DFT results

Compound, Symmetry, Theory, Result
TlAg2YBr6, "R3, #146", r2SCAN+rVV10, volume 30.6 Å³/atom
La2MgNi2, P4/mbm, r2SCAN, width of hyperbolic range 0.00 eV; mean interband ε2 from 800 to 2500 nm 45